formula & space group & system & functional & result \\
\hline
LaCuSi (20-23) surface & P6₃/mmc & - & DFT-r2SCAN & surface energy 1.21 J/m² \\
Na2AsS3 & C2/m & neutral S vacancy & DFT-r2SCAN & change of the net moment by a vacancy 0.00 μB \\